Computed values

compound, system, theory, remark, force pulling the departing fragment back (at 349.18 fs) [eV/Å], force pulling the departing fragment back (at 391.96 fs) [eV/Å]
"reconstructed clean m-HfO2(001) surface, subsequently with O exchanged for 2 F (11.4 per nm²)", "recoil ejection of HfF from the surface, single trajectory, E_recoil = 20.23 eV, HfF with its bridging ligands kicked collectively along the outward normal, 2 Hf–O + 4 Hf–F + 1 F–Hf bonds to the surface, Hf depth 1.22 Å below the top atom, cell area 1.06 nm², 0 K, leaving fragment = kicked atoms + ligands still attached − any lost", r2SCAN molecular dynamics, "may be off, as the trajectory didn't conserve energy well", 0.94, 1.77